Computed values

According to DD-PBE0 on HSE06 geometries, an interstitial Co atom in alpha-Al2O3 (charge +1, spin 1, about S6 symmetry, nucleus: Al with 6 O at 1.84 to 1.97 Å, 3.68 Å from the atom with the most spin, mean of 6 alike) has a spin density integrated over the atom's Voronoi cell of 0.002 electrons.